First-principles data

Crystal	Space group	System	Functional	Remark	Result	experiment
Y3AsS2	P-3m1, #164	-	r²SCAN+rVV10	-	theoretical band gap 0.00 eV	-
Cu2HfS2Se	C2/m, #12	-	MACE-MPA-0 (machine-learned potential)	without LO-TO splitting	maximum zone-center phonon frequency (no LO-TO splitting) 335 cm-1	-
ordered Sr0.2Ca0.8O	C2/m, #12	-	SevenNet-0 (machine-learned potential)	without LO-TO splitting	maximum zone-center phonon frequency (no LO-TO splitting) 433 cm-1	-
SrN6	Fddd, #70	-	TPSS	doubtful: it includes the strain energy of another functional's geometry	formation energy -0.11 eV per atom	formation enthalpy 1.7 kcal/mol
InGa5AlSb7	Cm	neutral Sb vacancy (site 5 of 7), 42-atom cell	LDA	-	theoretical energy of the lowest unoccupied state relative to the highest occupied state 0.000 eV	-
Co3Ga3Ge	R-3m	-	PBEsol+DMFT	-	largest persistent d-electron local moment in the paramagnet 0.267 μB; max. instantaneous d moment 1.367 μB	-
M-YNbO4	-	Cd-for-Nb substitution (Cd_Nb), 1 in 4	PBEsol	doubtful: the cell isn't fully relaxed	net spin magnetisation per cell 3 μB; highest spin magnetic moment among all atomic sites 0.451 μB	-
Pt2Ni3CuAl6	Amm2, #38	neutral Al monovacancy (V_Al) (next to 6 Al, 4 Ni and 4 Pt), 24-atom cell	PBEsol	-	near-Fermi-level density of states (DOS, window half-width ≈ 0.4 eV) 0.377 states/eV per atom	-